DFT results

fluorinated α-Al2O3(0001), with 10.2 F per nm², reaction Al* + 3 F* + pyridine(g) → Al vacancy + AlF3(py)(g) (py = pyridine) at a top Al atom (originally bonded to 3 F and 3 O), in a rebuilt form of the surface, 1.37 nm² cell by RPBE//r²SCAN+rVV10 (remark: not checked against measurements; the starting site has a lower form; the surface has many rebuilt forms, and lower ones may exist) -> overall reaction energy per atom removed 1.31 eV
AlF3 in its bulk form (R-3c), etch reaction AlF3(s) + 2 pyridine(g) → AlF3(py)2(g) (py = pyridine) by r²SCAN+rVV10 -> overall reaction energy per atom removed 0.53 eV
amorphous ZrF4, reaction Zr* + 4 F* + HCl(g) → Zr vacancy + ZrF3Cl(g) + HF(g) at a top Zr atom (originally bonded to 6 F), 1.39 nm² cell by HSE06-D3(BJ)//r²SCAN+rVV10 (remark: r2SCAN+rVV10 missed its lab check on which materials etch; one site of one small amorphous model) -> overall reaction energy per atom removed 2.88 eV